OH-terminated m-HfO2(-111) (terminal OH: 2.3 nm⁻², bridging OH: 2.3 nm⁻²), O atom (in C9H24HfN3O3; bonded to H and O; donating an H bond to O) of the adsorbed product of the step O-Hf(NEtMe)3* + O3 → O-Hf(NEtMe)2(NMeCHMe-OOOH)* (earlier: Hf(NEtMe)4 binds at O-H and loses NEtMe as HNEtMe), areal coverage of 0.76 per square nanometer by r2SCAN on r2SCAN+rVV10 geometries (remark: the product may have lower forms; less sure, as electrons probably drifted into a level that the hole pulls down) => Q_Bader of O (final state, incl. core-hole charge) -0.37 e, number of electrons gained by the adsorbate on core-hole formation from Bader analysis, which overestimates the charge transfer 0.20
Sr-doped antipolar orthorhombic Pbca HfO2 with 3.12% Sr on the cation sites and 1.56% charge-compensating O vacancies on the O sites, Hf31SrO63 SQS supercell, one configuration, matched to the polar phase's (001) plane at -1% biaxial strain, own lowest-energy orientation by LDA (remark: not checked against measurements) => pseudocubic lattice parameter, shortest axis 4.932 Å, intermediate pseudocubic lattice constant 5.052 Å, longest pseudocubic lattice parameter 5.141 Å
a-Si3N4 with 4.3 NH2/nm² and 4.3 NH/nm², reaction N-H* + Hf(OiPr)4 → N-Hf(OiPr)3* + iPrOH (Hf(OiPr)4 = tetraisopropoxohafnium) at a full inhibitor layer of acetic acid (bound by AcOH + NH2* → C2H3O2* + NH3; 4.3 per nm²), less one molecule per cell,, 10 Pa gas pressure, 1.16 nm² cell by transition-state theory on HSE06-D3(BJ)//r2SCAN+rVV10 (remark: not checked against measurements; crowded by its periodic images; its edge-sharing tetrahedra may be unusually reactive; one patch of a glass that a learned potential made; the slab has a lower form; with estimated vibrations) => base-10 logarithm of the per-site net rate in s⁻¹ at 150 °C, assuming no competing reactions -5.5, base-10 logarithm of the per-site net rate in s⁻¹ at 250 °C, assuming no competing reactions -5.7, base-10 logarithm of the per-site net rate in s⁻¹ at 350 °C, assuming no competing reactions -5.8
RP Sr3Hf2O7, (001) film at +2% biaxial strain, space group Cmc21, the ideal Ruddlesden-Popper cell's axes a ≤ b by LDA (remark: not checked against measurements) => avg. Hf polar shift ∥ a 0.027 Å, mean Hf polar displacement along the b axis 0.027 Å, mean polar off-centring of hafnium along the c axis 0.000 Å, P_ionic from formal oxidation states 7.8 μC/cm2
the aqueous cleavage of the Si-O bond of Si(OH)3-OB(OH)2 (a cluster model of borosilicate glass) by HF2⁻, 3 further explicit waters, etchant at 1 mol/L, associative path by ωB97M-V/C-PCM//B3LYP-D4 (remark: this method missed its lab check) => ΔG‡(25 °C, largest rise from reactants or any earlier minimum) 34.6 kJ mol⁻¹, per-bond log10 TST rate (rate in s⁻¹) for 1 M etchant at T = 25 °C 6.7
wurtzite AlN with Mg on 12.5% of the cation sites and Zr on 12.5% of the cation sites, stress-free, one quasi-random Al36Mg6Zr6N48 cell by r2SCAN+rVV10 => effective coordination number (ECN) of N 3.8, average bond length of N 1.927 Å
single N-for-O substitution in an amorphous oxide with cation composition In:Ga:Zn = 3:1:2, on a threefold O site with Zn (1.93, 1.94 Å) and In (2.05 Å) neighbors in the defect-free host, Fermi energy at the conduction band edge, with respect to ½N2 and ½O2 by HSE06 (remark: a learned potential made the glass; not checked against measurements, and a related check on crystals missed; one site in one model) => charged-state formation energy (q = +1) 5.45 eV, charged-state formation energy (q = -1) 4.31 eV
amorphous TiO2 with 4.1 OH per 100 Å² of surface, reaction Ru(tmm)(CO)3 → Ru(tmm)(CO)2* + CO (Ru(tmm)(CO)3 = tricarbonyl(trimethylenemethane)ruthenium) at a full inhibitor layer of pyridine (bound by pyridine + H* → C5H6N*; 1.4 per nm²), less one molecule per cell,, cell footprint 1.46 nm² by r2SCAN+rVV10 (remark: not checked against measurements; an unconfirmed saddle; one patch of a glass that a learned potential made) => transition-state energy referenced to the reactants at infinite separation 1.08 eV, Ea from the adsorbed state 1.77 eV, transition-state destabilization by the inhibitor (positive if raised), inhibited minus uninhibited surface at their respective best sites 0.10 eV
the gas-phase ion-pair formation e⁻ + APTES → CH3CH2OSi(CH2CH2)(OCH2CH3)2⁻ (rearranged) + CH2NH2⁺ + e⁻, parent molecule: (3-aminopropyl)triethoxysilane by PBE0-D3(BJ)//ωB97X-D3(BJ) (remark: not checked against measurements) => minimum energy thermochemically required for the reaction at 0 K 9.07 eV
Al3Sc in Pm-3m, Al_Sc at the (111) CTB, twinned by reflection, its bulk site taken as zero by r2SCAN (VASP) (remark: not checked against measurements) => site energy at 0.0 Å from the fault center with 12 Al neighbors -0.156 eV, site energy at 2.3 Å from the fault center with 12 Al neighbors -0.156 eV, site energy at 4.7 Å from the fault center with 12 Al neighbors 0.014 eV
clean RuAl(110) slab, surface Ru atom (bonded to 6 Al and 4 Ru, and to N of the adsorbate; 0.3 Å above the adsorbate-free surface's top heavy atom; one of 2 alike) beside intact adsorbed Ta(NMe2)5, areal coverage of 1.00 per square nanometer by r2SCAN+rVV10 (remark: at best metastable, as a reacted form is lower) => d_min(Ru–Al) 2.53 Å, length of the longest ruthenium–aluminum bond 2.84 Å, lower end of the Ru–Ru bond-length range 2.86 Å, longest Ru–Ru bond length 3.23 Å, surface–adsorbate Ru–N bond length 2.19 Å
amorphous indium gallium oxide with an atomic In:Ga ratio of 1:2, H atom (neighbours In at 1.75 Å (which has 5 O), In at 1.98 Å (4 O); nearest O at 2.38 and 2.54 Å) at interstitial H (charge -1; as H on metal; nearest metals In at 1.8 Å, In at 2.0 Å, Ga at 2.8 Å, In at 3.0 Å and In at 3.6 Å) by HSE06 on r2SCAN geometries (remark: such values missed their lab check, which had only other elements; a learned potential made the glass; usually not the lowest form at this charge; includes a lasting rearrangement of the glass) => ²H quadrupolar coupling constant (C_Q) 0.082 MHz, EFG asymmetry parameter η 0.12
gas-phase reaction BHI2 → BHI + I by CCSD(T)//PBE0-D3(BJ) (remark: not checked against measurements) => reaction enthalpy ΔrH at T = 298 K 341.7 kJ mol⁻¹
fcc Cu, interstitial fluorine (F_i) diffusion, path: the lowest for long-range travel by RPBE (remark: the same calculation in PBEsol missed its lab check) => lowest eigenvalue of the saddle-point elastic dipole tensor relative to the orientation-averaged ground state (positive for lattice expansion) -3.5 eV, ΔP2 (ΔP1 ≤ ΔP2 ≤ ΔP3), principal values of the saddle-point elastic dipole minus the orientation-averaged ground-state dipole, positive = expansive 1.9 eV, max. principal value of the migration dipole tensor, transition state minus orientational average of the ground state (> 0 for expansion) 1.9 eV
Ru in P63/mmc, jump of one solute Nb atom into a neighboring Ru vacancy, 2.7 Å jump with fractional vector 1, 1, 0 by r2SCAN (remark: not checked against measurements) => energy barrier Eb 1.45 eV
W-doped Σ19 (116)[1-10] symmetric tilt grain boundary of bcc Mo, 1.63 at/nm² of solute by RPBE (remark: the same calculation in r2SCAN missed its lab check; the solute's site lies off the boundary plane) => most negative segregation energy among the sites, from the most stable site in bulk Mo (negative = attractive) 0.00 eV
clean (111) surface of bixbyite In2O3, reaction InCl3(PEt3)* + PEt3(g) → InCl3(PEt3)2* at a top In atom (originally bonded to 5 O), simulation cell with a 1.78 nm² cross-section parallel to the surface by HSE06-D3(BJ)//r2SCAN+rVV10 (remark: not checked against measurements; a state may be metastable) => reaction energy ΔE for taking up the ligand -1.02 eV
amorphous In-Zn oxide (In:Zn = 1:2), O atom (neighbours Zn at 1.99 Å (which has 4 O), Zn at 1.99 Å (4 O), Zn at 1.99 Å (4 O), In at 2.28 Å (6 O); H at 2.17 Å; 2.17 Å from the defect) at interstitial H (charge 0; as H on metal; nearest metals Zn at 1.7 Å, In at 2.0 Å, Zn at 2.3 Å, In at 2.8 Å and In at 2.9 Å) by r2SCAN (remark: a learned potential made the glass; the structure isn't a minimum in HSE06; this form is never the stable one in HSE06) => A_iso(¹⁷O) -39.0 MHz, ¹⁷O hyperfine tensor eigenvalue closest to zero -11.0 MHz, principal ¹⁷O hyperfine coupling constant of intermediate magnitude -12.0 MHz, largest-magnitude principal value of the ¹⁷O hyperfine tensor -93.0 MHz
gas-phase bond fission of FeF2(CO)4 yielding FeF(CO)4 + F by r2SCAN-D4//ωB97X-D3(BJ) (remark: not checked against measurements; the double hybrid and the other functionals disagree; a ground state's spin is unsure) => bond dissociation energy D_0 3.30 eV
a-InGaZnO4, In atom (bonded to 5 O; 2.12 Å from the defect) at an O vacancy holding one H (charge +1; as H on metal; the missing O was bonded to 3 In and 1 Ga; nearest metals In at 1.9 Å, In at 2.1 Å, Ga at 2.4 Å, In at 2.4 Å and Ga at 3.3 Å) by r2SCAN (remark: not checked against measurements; a learned potential made the glass; includes a lasting rearrangement of the glass; without the cell's charged background, about 0.2 eV higher per unit of positive charge; with the core hole its sign may differ) => In 1s XPS binding energy shift (initial-state approximation) referenced to the mean of all In sites in the defect-free film 0.42 eV, initial-state In 1s core-level shift (CLS) from the same atom's binding energy in the pristine structure 0.32 eV
quartz (SiO2) in P3221, magnesium–sulfur defect pair (Mg_Si–S_O), charge -2, atom: S with 1 Si at 2.00 Å and 1 Mg at 2.37 Å, part of the defect by HSE06 ΔSCF on r2SCAN geometries (remark: such values missed their lab check, which had only other elements) => ΔEB(S 2p) relative to S_O (q = 0) -3.32 eV
reaction Ti(N(CH3)2)2(Cp)* → Ti(N(CH3)2)(Cp)* + N(CH3)2* on Si-terminated TiSi(210) (axes b < c < a) by harmonic transition-state theory on optB88-vdW//rev-vdW-DF2 (remark: the same calculation in rev-vdW-DF2 missed its lab check on barriers) => decadic logarithm of the forward rate coefficient in s⁻¹ at 200 °C 10.3, decadic logarithm of the forward rate coefficient in s⁻¹ at 300 °C 10.9, decadic logarithm of the forward rate coefficient in s⁻¹ at 400 °C 11.3, 300 °C reverse rate constant per site at unit coverages, log10(k/s⁻¹) 9.0
amorphous WO3 with 4.1 OH per nm² (a model of tungsten's native oxide), tricarbonyl(2,3-dimethylbutadiene)ruthenium adsorbed, 1.46 nm² cell, gas at 10 Pa by transition-state theory on rev-vdW-DF2//r2SCAN+rVV10 (remark: not checked against measurements; one patch of a glass that a learned potential made) => common logarithm of the fraction of sites occupied by the intact molecule at equilibrium at 250 °C, disregarding reactions -8.5
Si3Ge:P (host space group P-4m2, [P] = 1.9×10²⁰ cm⁻³, 1.56% of Ge sites), long-range-ordered alloy, regularly spaced neutral dopants, constrained to the pristine r2SCAN cell, no SO coupling by TASK on r2SCAN geometries (remark: the same calculation in HSE06 missed its lab check) => rigid-band optical mass m*_opt along c of the undoped crystal at matched electron density 0.290 m_0, optical effective mass normal to c of the undoped host at the same electron density in the rigid-band approximation 0.611 m_0
InP in F-43m, uniaxial strain ⊥ (100), zero transverse strain by r2SCAN => E_strain at tensile strain ε = 1.2% 1.2 meV/atom, E_strain at tensile strain ε = 3% 7.0 meV/atom, E_strain at tensile strain ε = 6% 27.3 meV/atom, E_strain at tensile strain ε = 9% 59.8 meV/atom, E_strain at tensile strain ε = 12% 103.6 meV/atom, E_strain at tensile strain ε = 15% 157.4 meV/atom
silicon nitride Si-N scission by OH⁻ with N(CH3)4⁺ (aqueous, cluster model Si(OH)3-NHSiH3), extra explicit H2O: 3, etchant: 1 mol/L, preassociated, mechanism: associative by r2SCAN-D4/SMD//B3LYP-D4 (remark: this method missed its lab check) => G_rel of the reactant complex (RC) at 25 °C, with the infinitely separated reactants set to zero -25.3 kJ mol⁻¹, Gibbs free energy of the first transition state (Si-O bond formation) relative to the separated reactants at 25 °C 30.2 kJ mol⁻¹, ΔG of the first intermediate (adduct) vs. separated reactants at 25 °C 4.0 kJ mol⁻¹, Gibbs free energy change from the isolated reactants to the second transition state (hydrogen transfer) at 25 °C 29.7 kJ mol⁻¹, second-intermediate free energy referenced to the free reactants (adduct, 25 °C) 25.8 kJ mol⁻¹, ΔG of the product complex vs. separated reactants (25 °C) -49.1 kJ mol⁻¹
subsurface interstitial B under the Ru/Si-terminated CsCl-type RuSi(110) surface, B areal density 1.4 nm⁻², energetically preferred site between 2.15 and 4.3 Å deep by BEEF-vdW on rescaled rev-vdW-DF2 geometries (remark: the same calculation in rev-vdW-DF2 missed its lab check on pure metals) => ΔE_abs for BH3(g) → B(abs) + 3/2 H2(g) (negative if exothermic) 0.85 eV, energy relative to adsorbed B 0.72 eV
aqueous cleavage of the Si-O bond of Si(CH2NH2)(OH)2-OSiH3 (a cluster model of a low-k film or a silane's monolayer) by OH⁻, 3 additional explicit H₂O, etchant at 1 mol L⁻¹, associative reaction path by PBE0-D3(BJ)/SMD//B3LYP-D4 (remark: this method missed its lab check) => G_rel of the reactant complex (RC) at 25 °C, with the infinitely separated reactants set to zero -39.7 kJ mol⁻¹, G(TS1) − G(separated reactants) for Si–O bond formation with H transfer at 25 °C 24.7 kJ mol⁻¹, free energy of the adduct intermediate relative to the isolated reactants at 25 °C -5.8 kJ mol⁻¹, Gibbs energy at 25 °C of the second transition state, where the silicon–oxygen bond breaks, referenced to infinitely separated reactants 10.8 kJ mol⁻¹, ΔG of the product complex vs. separated reactants (25 °C) -34.7 kJ mol⁻¹
NiAl in Pm-3m, (5 -1 1) surface, unreconstructed, vicinal to Al-ended (100), lowest-energy edge termination in PBEsol at midway chemical potentials, whose least coordinated atom is Al with 7 neighbours, with 1 fewer Al atom per period than the crystal and its terraces would have by LDA on rescaled PBEsol geometries (remark: not checked against measurements) => surface energy σ (chemical potentials midway between the pure elements' limits) 2.31 J/m^2
amorphous multicomponent oxide with In, Ga and Zn cations in a mole ratio of 4:2:3, O atom (bonded to 1 In and 2 Zn; 3.69 Å from the defect) at interstitial H (charge -1; as a hydroxyl; nearest metals Zn at 2.6 Å, In at 2.6 Å, In at 2.7 Å, Ga at 2.8 Å and Ga at 3.1 Å) by HSE06 on r2SCAN geometries (remark: such values missed their lab check; a learned potential made the glass; it may ionize in a larger cell; metals trap two of the electrons, and in HSE06 such forms are almost never as stable as charge +1) => C_Q(¹⁷O) 5.78 MHz
perovskite SrTiO3 with 1 La for Sr and 1 Al for Ti in 4 formula units, lowest arrangement found, (110) film at 0% biaxial strain, space group P1 by r2SCAN+rVV10 (remark: not checked against measurements; for one orientation of the dopants; its symmetry isn't settled) => average Sr bond length 2.712 Å, minimum bond length around Sr 2.588 Å, ECN of Sr 11.3, maximum Sr displacement from the ideal position 0.08 Å, average La bond length 2.667 Å, minimum bond length around La 2.544 Å
MgO in Fm-3m, vacancy–hydrogen defect pair (V_Mg–H_i), charge +1, spin 1, about Cs symmetry, nucleus: O with 5 Mg at 2.05 to 2.09 Å, 3.03 Å from the atom with the most spin, mean of 2 alike by DD-PBE0 on HSE06 geometries (remark: HSE06, which gave the structure, may spread the hole too far) => isotropic hyperfine parameter a for ¹⁷O -5.89 MHz, anisotropic ¹⁷O hyperfine coupling constant b (A∥ = a + 2b) -6.21 MHz, ¹⁷O quadrupole coupling constant -1.07 MHz, spin density integrated over the atom's Voronoi cell 0.081 electrons